Pb4TeSe3 [Pm-3m] | GFN1-xTB (tight binding) | PbSe–PbTe mixing energy (Fm-3m endmembers as reference): 45.79 meV per atom